Calculated properties

Formula	Space group	System	Functional	Remark	Result
gaseous SiH(OMe)3	-	name: trimethoxysilane	binary-encounter-Bethe (BEB) theory on G0W0 levels//ωB97X-D3(BJ)	not checked against measurements	Maxwellian electron-impact ionization rate coefficient at T$_e$ = 2 eV 2.2e-16 m³/s; Maxwellian electron-impact ionization rate coefficient at T$_e$ = 3 eV 2.3e-15 m³/s; Maxwellian electron-impact ionization rate coefficient at T$_e$ = 5 eV 1.8e-14 m³/s; Maxwellian electron-impact ionization rate coefficient at T$_e$ = 10 eV 1e-13 m³/s
Si$_3$H$_8$* → SiH$_3$SiH$_2$* + SiH$_3$* on tetragonal WSi$_2$(112) (Si-terminated) with 12.9 O/nm² preadsorbed	-	lateral cell area: 1.24 nm²	harmonic transition-state theory on RPBE//rev-vdW-DF2	the surface itself rearranges; the layer rearranges into a higher form than its reference, and a lower one may exist; may include a further rebuilding of the surface; a lower path may have been missed; no saddle, and the path may rise further	log10 of the backward rate constant in site⁻¹ s⁻¹ at 300 °C and unit coverages -6.9; decadic logarithm of the reactive sticking coefficient at 300 °C in the absence of blocking by the layer -32.9
lone Au ad-atom on Ag(110)	-	-	transition-state theory on r2SCAN+rVV10	this method missed its lab check on barriers	jump rate per path along the easiest diffusion direction at 25 °C 610000 s⁻¹; jump rate per path along the easiest diffusion direction at 100 °C 1.2e+07 s⁻¹; jump rate per path along the easiest diffusion direction at 250 °C 3.4e+08 s⁻¹; jump rate per path along the easiest diffusion direction at 400 °C 2.2e+09 s⁻¹
otherwise Cl-terminated Si(001)-(2×1)	-	reaction GeH3SiH3(g) → GeH3* + SiH3* (dissociative adsorption) at the two atoms of one dimer (bare Si and bare Si), lateral cell size 2.36 nm²	r2SCAN+rVV10	-	newly formed Ge–Si bond distance in the final state 2.39 angstrom; length of the new Si-Si bond in the product 2.35 Å
F-precovered Ru(0001) (11.8 F per nm²) with adsorbed CH$_3$CHOH	-	lateral cell area: 1.02 nm²	optB88-vdW//rev-vdW-DF2	the same calculation in rev-vdW-DF2 missed its lab check on clean surfaces; includes a transfer of charge that depends on the cell, and is probably overstated; it binds differently on the clean surface	change in adsorption energy relative to the clean surface (positive = weaker binding) -0.84 eV
amorphous gallium-zinc oxide (2:1 Ga:Zn)	-	O atom (bonded to 2 Ga and 1 Zn; 2.81 Å from the defect) at an O vacancy (charge 0; the missing O was bonded to 3 Ga; nearest metals Ga at 1.4 Å, Ga at 1.6 Å, Ga at 2.0 Å, Zn at 3.4 Å and Ga at 3.5 Å)	r²SCAN	not checked against measurements; a learned potential made the glass; with the core hole its sign may differ	O 1s binding energy shift without final-state effects, relative to the O average in the defect-free film 0.02 eV; initial-state O 1s core-level binding energy shift relative to the same atom in the defect-free structure 0.01 eV
amorphous indium-gallium oxide (1:5 In:Ga)	-	In atom (neighbours O at 2.04, 2.09, 2.11, 2.13 and 2.24 Å; nearest metal Ga at 2.90 Å; 3.34 Å from the defect) at an O vacancy with one H 3.9 Å away (charge 0; as H on metal; the missing O was bonded to 1 In and 2 Ga; the metals nearest to the vacant site are Ga at 1.8 Å, In at 1.8 Å, Ga at 2.3 Å, In at 3.3 Å and Ga at 3.5 Å)	r²SCAN	a learned potential made the glass; this form is never the stable one in HSE06	N$_s$↑ − N$_s$↓ in the atom's PAW sphere -0.002 electrons; spin-up minus spin-down p occupancy of the atom's PAW sphere -0.002 electrons; d component of the site-projected spin magnetisation (PAW sphere) 0.000 electrons
InSb (F-43m) with Zn on 1.56% of the In sites (2.3×10²⁰ cm⁻³)	-	periodic array of neutral dopants, at the undoped r2SCAN+rVV10 lattice, no spin-orbit coupling	LAK on r2SCAN geometries	the same calculation in HSE06 missed its lab check	calculated hole-induced band gap change in the pristine host (jellium model, equal carrier density) -0.001 eV; blue shift of the absorption edge of the undoped host at the same hole concentration in jellium 0.268 eV; optical effective mass m*$_{opt}$ of the dopant-free host with as many holes and a uniform neutralizing background 0.371 m0; ħω_p (unscreened, undoped host with jellium background, equal hole density) 0.915 eV
Ge interstitial in a-Ir$_{45}$Ta$_{55}$	-	inserted into the largest voids, then relaxed, average over sites	PBEsol on r2SCAN geometries	not checked against measurements; a learned potential made the glass; some hops end in hardly any well	solution energy at the saddle point of the lowest-barrier hop, relative to bulk Ge 0.74 eV
α-cristobalite SiO2(101) with 4.9 single silanols per nm²	-	band of the skeletal bend at CH bonded to two C and Ru (mixed with the antisymmetric Ru-C stretch of CH bonded to two C and Ru; the lower in wavenumber of 2 such; one mode per cell) at the reacting site before the step O-Ru(EtCp)* + N2H4 → O-Ru(NHNH2)* + EtCpH (earlier: Ru(EtCp)(dmpd) binds at O-H and loses dmpd as Hdmpd; dmpd = 2,4-dimethylpentadienyl), 1.6 nm² cell	PBEsol	not checked against measurements; another conformer than in r2SCAN+rVV10	per-cell infrared absorption intensity for light polarized normal to the surface 3.5 km/mol
cristobalite-like GeSe$_2$	I-42d	Pt$_\text{Ge}$ defect	HSE06	spin-orbit coupling matters here, and is left out; less sure for a partly filled d or f shell; a lower state may be missing; the host's gap may be too narrow	E(+1/0) - E$_{VBM}$ 0.17 eV; E$_{CBM}$ - E(+1/0) 2.27 eV; E(0/−1) - E$_{VBM}$ 0.99 eV; E$_{CBM}$ - E(0/−1) 1.45 eV
AlH(CH$_3$)$_2$* → AlH(CH$_3$)* + CH$_3$* step on Al-terminated Al$_3$Ti(110) already holding 3.6 N(CH$_3$)$_2$* per nm²	-	lateral cell area: 1.4 nm²	RPBE//rev-vdW-DF2	the saddle has no imaginary mode on a rigid slab; the layer rearranges into a higher form than its reference, and a lower one may exist; it binds differently on the clean surface; the clean surface's value is doubtful	ΔE$_a$,app (covered − clean), with gas-phase reference states 0.90 eV